r2SCAN+rVV10 gives EtSH adsorbed on bare Ir(111) (coverage 0.98 per nm², intact) a shortest bond from adsorbate S to surface Ir of 2.31 Å, a largest S-C bond length change, adsorbed minus free molecule of 0.016 Å and a largest S-H bond length change, adsorbed minus free molecule of 0.011 Å.